Computed values

Ta₄Ga₂N in Pbam, neutral vacancy on the tantalum sublattice (V_{Ta}) (15-fold site), 28-atom cell; HISS; average DOS within approximately ±0.4 eV of the Fermi level 0.278 states/eV per atom
Hf₃Pt₄Si₄ in C2/m, germanium at the silicon position (Ge_{Si}) (next to 3 Hf and 6 Pt), 1 in 12; BEEF-vdW; average DOS within approximately ±0.4 eV of the Fermi level 0.327 states/eV per atom